Computed values

ωB97M-V//ωB97X-D3(BJ) predicts that the gas-phase dissociative ionization e⁻ + GaMe2I → GaMeI + CH3⁺ + 2 e⁻ (remark: not checked against measurements) has a thermodynamic threshold energy at 0 K of 12.87 eV. DFT (r2SCAN) gives an O atom (bonded to 2 In, 1 Ga and 1 Zn; 2.34 Å from the defect) at an O vacancy (charge +2; the missing O was bonded to 1 In, 1 Ga and 1 Zn; nearest metals Zn at 1.7 Å, In at 2.3 Å, Ga at 2.3 Å, Ga at 3.3 Å and Zn at 3.5 Å) in low-density a-InGaZnO$_{4}$ (ρ = 4.75 g/cm³) (remark: not checked against measurements; a learned potential made the glass; without the cell's charged background, about 0.2 eV higher per unit of positive charge; with the core hole its sign may differ) an initial-state O 1s core-level shift (CLS) from the mean O binding energy in the defect-free film of 0.56 eV and an initial-state O 1s core-level shift (CLS) from the same atom's binding energy in the pristine structure of 0.28 eV.